crystal	case	theory	remark	bond dissociation energy at 0 K [eV]
the gas-phase dissociation GaH2F → GaHF + H	-	r2SCAN-D4//ωB97X-D3(BJ)	not checked against measurements	3.21
removal of one oxygen atom from an isolated BOCl2 molecule to leave BCl2	-	B2GP-PLYP-D3(BJ)//ωB97X-D3(BJ)	not checked against measurements	5.70
gas-phase dissociation SnH2Et2 → SnHEt2 + H	-	B2GP-PLYP-D3(BJ)//ωB97X-D3(BJ)	not checked against measurements	3.14
the gas-phase dissociation GaH(OH)2 → Ga(OH)2 + H	-	PBE0-D3(BJ)//ωB97X-D3(BJ)	not checked against measurements	3.23
gas-phase dissociation AlMeEt → AlEt + CH3	-	r2SCAN-D4//ωB97X-D3(BJ)	not checked against measurements	2.04
removal of one chlorine atom from an isolated PH2Cl molecule to leave PH2	-	ωB97M-V//ωB97X-D3(BJ)	not checked against measurements	3.38
the gas-phase dissociation Pb(OH)4 → Pb(OH)3 + OH	-	r2SCAN-D4//ωB97X-D3(BJ)	not checked against measurements	2.25
reaction PH(SiH3)(g) → PH(g) + SiH3(g)	-	ωB97M-V//ωB97X-D3(BJ)	not checked against measurements	2.89
gas-phase dissociation IrCp(CNMe) → IrCp + CNMe	CNMe: methyl isocyanide	B2GP-PLYP-D3(BJ)//ωB97X-D3(BJ)	not checked against measurements; a ground state's spin is unsure	3.10
gas-phase dissociation ZrCl3(NEt2) → ZrCl3 + NEt2	-	r2SCAN-D4//ωB97X-D3(BJ)	not checked against measurements	3.70
removal of one hydrogen atom from an isolated MgH(NH2) molecule to leave Mg(NH2)	-	CCSD(T)//ωB97X-D3(BJ)	not checked against measurements	2.99
removal of one fluorine atom from an isolated C2F3 molecule to leave C2F2	parent molecule: trifluorovinyl radical	PBE0-D3(BJ)//ωB97X-D3(BJ)	not checked against measurements	3.33
the gas-phase dissociation SnOBr2 → SnBr2 + O	-	r2SCAN-D4//ωB97X-D3(BJ)	not checked against measurements	2.55
gas-phase dissociation HiPr-fmd → CH3CHNHCHNCH(CH3)2 + CH3	parent molecule: N,N'-diisopropylformamidine	r2SCAN-D4//ωB97X-D3(BJ)	not checked against measurements	3.06
gas-phase dissociation CF3OCF=CF2 → CF3O + C2F3	parent molecule: perfluoro(methyl vinyl ether)	B2GP-PLYP-D3(BJ)//ωB97X-D3(BJ)	not checked against measurements	4.74
removal of one nitrogen atom from an isolated NCO molecule to leave CO	parent molecule: the neutral radical of the isocyanato ligand	PBE0-D3(BJ)//ωB97X-D3(BJ)	not checked against measurements	2.87